When an O atom (bonded to 1 In and 2 Ga; 3.66 Å from the defect) at an O vacancy holding two H (charge 0; as two H on metals; the missing O was bonded to 1 In and 2 Ga; nearest metals In at 1.9 Å, Ga at 2.0 Å, Ga at 2.5 Å, Ga at 3.2 Å and Ga at 3.6 Å) in non-crystalline In–Ga–Zn oxide with [In]:[Ga]:[Zn] = 2:3:1 is calculated with LAK on r²SCAN geometries (remark: such values missed their lab check; a learned potential made the glass; includes a lasting rearrangement of the glass), the nuclear quadrupole coupling constant C_Q of ¹⁷O is 4.42 MHz.
When the second transition state for Ta–O bond cleavage in TaO(OH)₂-OTaO(OH)₂ (Ta₂O₅ cluster model) by H₃PO₄ in aqueous solution (no further explicit waters, etchant at 1 mol/L, a path on which the metal first binds the new group; at this point: Ta-O forms) is calculated with ωB97M-V/SMD//B3LYP-D4, the Ta-O WBO (bond to leaving group) is 0.78, the intrinsic atomic orbital partial charge on the central tantalum atom is 2.04 e, the IAO partial charge of the leaving oxygen atom is -0.81 e and the WBI(Ta–O, forming) is 0.07.
We ran DD-r²SCAN on the Sc_Hf–V_O complex in monoclinic HfO₂ (P2₁/c, monoclinic) (on the O site with 3 Hf neighbours at a mean 2.08 Å, net spin 0 μB at charge +1 and 1 μB at charge 0, in a metastable form at charge 0) (remark: the host also self-traps holes; such barriers missed their lab check, and real ones can be far lower) and found that its classical hole trapping barrier from configuration-coordinate potential energy curves, defect charge 0 before capture is 2.35 eV and its Marcus barrier for hole capture in charge state 0 is 1.93 eV.
We ran DD-r²SCAN on a vacancy of P in zinc-blende GaP (F-43m) (net spin 0 μB at charge +3 and 1 μB at charge +2) (remark: one charge is never the lowest (negative U)) and found that its mass-weighted displacement ΔQ between charge states +3 and +2 is 4.24 amu^½ Å and its peak atomic displacement for the +3/+2 charge-state pair is 0.26 Å.